## bare TiN(100) surface, surface Ti atom (bonded to 5 N, and to Cl and W of the adsorbate; level with the adsorbate-free surface's top heavy atom) beside reacted WCl6 (split into Cl4W (on N and Ti) and 2 × Cl (on Ti)), coverage 0.86 per nm²
r2SCAN ΔSCF on r2SCAN+rVV10 geometries results
remark: its lab check passed, but had no case like this; other products may be lower
titanium 2p3/2 core-electron binding energy shift (ΔCEBE) from the same level in the substrate: 0.10 eV
Ti 2p3/2 core-level shift excluding final-state screening, relative to the same line of the substrate: 0.01 eV
Ti 2p3/2 XPS shift due to final-state effects, measured from the substrate's own peak: 0.09 eV